Computed values

With HSE06, we obtain for interstitial O in amorphous InGaZnO4 (cooling rate of 270 × 10¹² K/s) (site where it relaxes to a peroxide ion in the 0 charge state, with one O coordinated to Zn at 1.91 and 1.98 Å and the other to Ga at 1.91 Å and Zn at 2.16 Å) (remark: a learned potential made the glass; not checked against measurements, and a related check on crystals missed; a single hole may be bound too weakly; one site in one model) a correlation energy U of -0.84 eV.